DFT results

Rh(acac)(CO)2 adsorbed on Rh(211) precovered with 7.9 NH per nm², 1.78 nm² cell, acac: acetylacetonate; r2SCAN+rVV10//rev-vdW-DF2 (remark: the same calculation in rev-vdW-DF2 missed its lab check on clean surfaces; the slab's lower magnetic state isn't used); adsorption energy (negative if bound) -2.25 eV
HCOOH adsorbed on bare Pd(111), coverage 0.95 per nm², intact; vdW-DF2 (remark: the same calculation in r2SCAN+rVV10 missed its lab check); adsorption energy (negative if bound) -0.46 eV
SiHCl3(ads) on TaSi2(10-12) (Si-term., 3.9 N(CH3)2/nm² preadsorbed), 1.53 nm² cell; r2SCAN+rVV10//rev-vdW-DF2 (remark: the same calculation in rev-vdW-DF2 missed its lab check on clean surfaces); adsorption energy (negative if bound) -0.36 eV
Al(N(CH3)2)2Cl adsorbed on Al/Cu-terminated η2-CuAl(001) (axes b < c < a); optB88-vdW//rev-vdW-DF2 (remark: the same calculation in rev-vdW-DF2 missed its lab check); adsorption energy (negative if bound) -3.40 eV; formation energy (against Al(s), CH4(g), NH3(g), HCl(g) and H2(g)) -1.54 eV
Ir(C2H4)2(acac) on Ir(211) with 7.7 NH nm⁻² preadsorbed, 1.82 nm² cell, acac: acetylacetonate; optB88-vdW//rev-vdW-DF2 (remark: the same calculation in rev-vdW-DF2 missed its lab check on clean surfaces); adsorption energy (negative if bound) -1.68 eV
SiH2I2 adsorbate on tetragonal WSi2(112) (Si termination) precovered with N(CH3)2 at 4.0 nm⁻², 1.24 nm² cell; optB88-vdW//rev-vdW-DF2 (remark: the same calculation in rev-vdW-DF2 missed its lab check on clean surfaces); adsorption energy (negative if bound) -0.52 eV; change in adsorption energy from the clean surface (positive if weaker) 0.18 eV
WF6 adsorbed on α-cristobalite SiO2(101) with 4.9 NH2 per nm², coverage 0.61 per nm², intact; r2SCAN+rVV10 (remark: not checked against measurements; the surface is metastable, as it has a lower form); adsorption energy (negative if bound) -0.94 eV
InMe3 adsorbed on 4H-SiC(000-1), with one H on each top C atom, coverage 1.02 per nm², intact; r2SCAN+rVV10 (remark: not checked against measurements); adsorption energy (negative if bound) -0.51 eV
clean GaN(10-10) with adsorbed MoF6, coverage 1.01 per nm², intact; HSE06-D3//r2SCAN+rVV10 (remark: not checked against measurements); adsorption energy (negative if bound) -2.81 eV
Zn(C2H5)2 adsorbate on the Mo(110) slab with a pre-existing adlayer of 2.3 Cp rings/nm², 1.75 nm² cell; rev-vdW-DF2 (remark: this method missed its lab check on clean surfaces); adsorption energy (negative if bound) -1.51 eV
GeH4 on CH3-terminated Si(111), all top-layer Si dangling bonds capped by CH3, coverage 0.87 per nm², intact; ωB97M-V//r2SCAN+rVV10 (remark: not checked against measurements); adsorption energy (negative if bound) -0.18 eV
Al(CH3)I2 on Al/Cu-terminated θ-CuAl2(101); optB88-vdW//rev-vdW-DF2 (remark: the same calculation in rev-vdW-DF2 missed its lab check; some starts fell apart, so it may be short-lived); adsorption energy (negative if bound) -1.71 eV; formation energy (against Al(s), CH4(g), HI(g) and H2(g)) -3.22 eV
C2H2 adsorbate on the RhAl(110) slab with mixed Al–Rh termination and a pre-existing Al adlayer of 15.8 atoms/nm², 1.01 nm² cell; RPBE//rev-vdW-DF2 (remark: the same calculation in rev-vdW-DF2 missed its lab check on clean surfaces; the surface itself rearranges); adsorption energy (negative if bound) -1.09 eV; change in adsorption energy from the clean surface (positive if weaker) 0.61 eV
acetylacetone (enol) adsorbed on fluorinated bixbyite In2O3(111), with 10.1 F per nm², coverage 0.56 per nm², intact; HSE06-D3//r2SCAN+rVV10 (remark: not checked against measurements; one of several forms of this termination); adsorption energy (negative if bound) -1.31 eV
Ru(chd)(CO)3 adsorbed on Ru(10-15) precovered with 11.8 H per nm², 1.69 nm² cell, chd: 1,3-cyclohexadiene; optB88-vdW//rev-vdW-DF2 (remark: the same calculation in rev-vdW-DF2 missed its lab check on clean surfaces; an adsorbed state may be short-lived); adsorption energy (negative if bound) -2.13 eV
SiHMe3 adsorbed on hydroxylated β-Ga2O3(010), with 5.8 terminal OH and 5.8 bridging OH per nm², coverage 0.73 per nm², intact; r2SCAN+rVV10 (remark: not checked against measurements); adsorption energy (negative if bound) -0.62 eV
NMe3 adsorbed on bare monoclinic HfO2(-111), coverage 0.76 per nm², intact; r2SCAN+rVV10; adsorption energy (negative if bound) -1.54 eV
InMe3 adsorbed on Ge(111), with one Cl on each top Ge atom, coverage 0.80 per nm², intact; r2SCAN+rVV10 (remark: not checked against measurements); adsorption energy (negative if bound) -0.45 eV
SiH3CH3 adsorbed on (112)-oriented, Si-terminated tetragonal MoSi2 after prior adsorption of 8.1 Cl atoms/nm², 1.24 nm² cell; r2SCAN+rVV10//rev-vdW-DF2 (remark: the same calculation in rev-vdW-DF2 missed its lab check on clean surfaces; the surface itself rearranges; the layer has a lower arrangement that the search missed; may include a further rebuilding of the surface); adsorption energy (negative if bound) -0.33 eV; change in adsorption energy from the clean surface (positive if weaker) -0.02 eV
Ru(acac)2(CO)2 adsorbed on Al-terminated RuAl(100) precovered with 2.5 CH3 per nm², 1.61 nm² cell, acac: acetylacetonate; optB88-vdW//rev-vdW-DF2 (remark: the same calculation in rev-vdW-DF2 missed its lab check on clean surfaces); adsorption energy (negative if bound) -4.84 eV; change in adsorption energy from the clean surface (positive if weaker) 0.02 eV
PH3 on (111)-oriented diamond with a single hydrogen atom bonded to every surface carbon, coverage 1.14 per nm², intact; ωB97M-V//r2SCAN+rVV10 (remark: not checked against measurements); adsorption energy (negative if bound) -0.20 eV
pyridine adsorbed on fluorinated α-Al2O3(1-102), with 8.2 terminal F and 8.2 bridging F per nm², coverage 0.82 per nm², intact; ωB97M-V//r2SCAN+rVV10 (remark: not checked against measurements; the surface is metastable, as it has a lower form; a bond of the surface opens); adsorption energy (negative if bound) -2.63 eV
B2H6 on bare hex-La2O3(0001), coverage 0.83 per nm², intact; ωB97M-V//r2SCAN+rVV10 (remark: not checked against measurements; at best metastable, as a reacted form is lower in r2SCAN+rVV10); adsorption energy (negative if bound) -0.38 eV
CF3 on hydroxylated anatase TiO2(001) with 4.7 terminal OH per nm², coverage 0.78 per nm², intact; r2SCAN+rVV10 (remark: not checked against measurements; a self-trapped state could be lower; the gap nearly closes, so it's sensitive to the cell and method; the real surface's reconstruction is left out; at best metastable, as a reacted form is lower in r2SCAN+rVV10; a bond of the surface opens); adsorption energy (negative if bound) -2.07 eV